{"compound": "C8H7F3O6PbS", "space_group": "P-1", "method": "r2SCAN+rVV10", "mean Bader charge (Pb) [e]": 1.50, "mean Bader charge (H) [e]": 0.23, "mean Bader charge (C) [e]": 0.41, "mean Bader charge (O) [e]": -1.31, "mean Bader charge (S) [e]": 3.48, "mean Bader charge (F) [e]": -0.67}
{"compound": "Ba8Sb5S", "space_group": "I-4", "method": "r2SCAN+rVV10", "mean Bader charge (Ba) [e]": 1.28, "mean Bader charge (Sb) [e]": -1.74, "mean Bader charge (S) [e]": -1.50}